InSnCu2 [P-6m2] / r2SCAN+SOC (remark: doubtful: it includes the strain energy of another functional's geometry) / energy relative to the P-3m1 ordering with 50% unlike pairs: -6.923 meV atom⁻¹
ordered In0.5Sc0.5N [P-6m2] / RPA@r2SCAN / energy relative to the P-3m1 ordering with 50% unlike pairs: 24.00 meV atom⁻¹